[optB88-vdW//rev-vdW-DF2] dissociation of adsorbed SiHF2 into adsorbed SiF2 and H on Mo(110) (remark: the same calculation in rev-vdW-DF2 missed its lab check): activation energy (Ea) relative to the adsorbed reactant state = 0.10 eV
[optB88-vdW//rev-vdW-DF2] the reaction CH3C* → CH3* + C* on Cu(111) (remark: the same calculation in rev-vdW-DF2 missed its lab check): activation energy (Ea) relative to the adsorbed reactant state = 2.38 eV
[RPBE//rev-vdW-DF2] the reaction PO* → O* + P* on Ir(111): activation energy (Ea) relative to the adsorbed reactant state = 1.74 eV
[r2SCAN+rVV10//rev-vdW-DF2] SiH* → H* + Si* on Si-precovered Rh(211) (20.6 Si atoms/nm²), A = 1.07 nm² (remark: the same calculation in rev-vdW-DF2 missed its lab check on clean surfaces' barriers; the surface itself rearranges; the layer rearranges into a lower form than its reference; the layer has a lower arrangement that the search missed; the barrier may be too high, as the path starts above the reactants' lowest state; counts from the reactant's rearranged layer; the top may be too high, as its layer is in a higher form than the reactant's; a lower path, on which other bonds change too, may exist; the slab's lower magnetic state isn't used): activation energy (Ea) relative to the adsorbed reactant state = 1.10 eV
[rev-vdW-DF2] reaction Ir(acac)(CO)2* → Ir(CH3C(O)CHC(CH2)O)(CO)2* + H* on Al/Ir-terminated IrAl(110), acac: acetylacetonate (remark: this method missed its lab check): activation energy (Ea) relative to the adsorbed reactant state = 0.75 eV, apparent activation barrier, referenced to the gas-phase reactant = -1.97 eV
[rev-vdW-DF2] reaction Al(acac)Cl* → AlCl* + acac* on Al-terminated θ-CuAl2(001), acac: acetylacetonate (remark: this method missed its lab check; the surface itself rearranges; DFT didn't follow the whole path): activation energy (Ea) relative to the adsorbed reactant state = 0.74 eV
[optB88-vdW//rev-vdW-DF2] the reaction Ru(C2H5)Cp(CO)2* → Ru(cyclo[CCHCHCHCH])(C2H5)(CO)2* + H* on Ru(0001) precovered with 5.0 O per nm², 1.59 nm² cell (remark: the same calculation in rev-vdW-DF2 missed its lab check on clean surfaces' barriers): activation energy (Ea) relative to the adsorbed reactant state = 0.62 eV, apparent activation barrier, referenced to the gas-phase reactant = -1.48 eV, transition-state energy relative to that on the clean surface, both referenced to the gas phase = 0.86 eV
[optB88-vdW//rev-vdW-DF2] the reaction CH2CN* → CH2* + CN* on Al/Co-terminated CoAl(110) (remark: the same calculation in rev-vdW-DF2 missed its lab check): activation energy (Ea) relative to the adsorbed reactant state = 1.15 eV
[rev-vdW-DF2] hydrogen transfer from adsorbed SiHF3 to the Si-terminated (10-11) surface of hexagonal MoSi2 to form adsorbed SiF3 (remark: this method missed its lab check; the saddle is mainly another motion than the bond's breaking): activation energy (Ea) relative to the adsorbed reactant state = 0.46 eV, apparent activation barrier, referenced to the gas-phase reactant = 0.22 eV
[RPBE//rev-vdW-DF2] surface reaction SiIOC(CH3)(CHC(CH3)(O))(ads) → acac(ads) + SiI(ads) on IrSi(011) with Si termination (lattice parameters b < a < c), acac: acetylacetonate (remark: a much lower path may exist): activation energy (Ea) relative to the adsorbed reactant state = 1.04 eV
[rev-vdW-DF2] Ta(HI)NI* → TaNI* + HI* on the N-terminated ε-TaN(10-11) surface (remark: this method missed its lab check): activation energy (Ea) relative to the adsorbed reactant state = 0.28 eV
[RPBE//rev-vdW-DF2] Ti(NH)I(a) → TiNI(a) + H(a) on TiN(100)-N/Ti (remark: the barrier may be too low, as DFT didn't follow the whole path): activation energy (Ea) relative to the adsorbed reactant state = 0.97 eV